| formula | symmetry | method | average distance between Cr and its 6 nearest neighbours [Å] | average distance between V and its 6 nearest neighbours [Å] |
|---|---|---|---|---|
| CrN6Ti3V2 | C2/m | r2SCAN | 2.071 | 2.100 |